First-principles data

[HSE06 on r2SCAN geometries] amorphous InGaZnO4, In atom (neighbours O at 2.16, 2.17, 2.19, 2.20, 2.29 and 2.33 Å; nearest metal Zn at 3.04 Å; 5.35 Å from the defect) at an O vacancy (charge +1; the missing O was bonded to 2 In and 1 Zn; nearest metals In at 1.9 Å, In at 1.9 Å, Zn at 2.9 Å, Zn at 3.4 Å and Ga at 3.6 Å) (remark: a learned potential made the glass; this form is never the stable one in HSE06): s-orbital spin population in the atom's PAW sphere = 0.001 electrons, spin-up minus spin-down p occupancy of the atom's PAW sphere = 0.000 electrons, d component of the site-projected spin magnetisation (PAW sphere) = 0.000 electrons